{"compound": "tetragonal MgSnBi2", "space_group": "I-42d, No. 122", "system": "(112) facet", "method": "r2SCAN+rVV10", "surface energy [J/m2]": 0.53}
{"compound": "rhombohedral Cu3VTe3Se", "space_group": "R3m, No. 160", "system": "(10-11) facet", "method": "r²SCAN", "surface energy [J/m2]": 0.44}
{"compound": "K2Cu2SnTe4", "space_group": "Fmm2", "system": "(011) surface", "method": "r2SCAN+rVV10", "remark": "may be polar", "surface energy [J/m2]": 0.41}
{"compound": "tetragonal Hg3ZnTe4", "space_group": "I-42m, No. 121", "system": "(101) facet", "method": "r²SCAN", "surface energy [J/m2]": 0.24}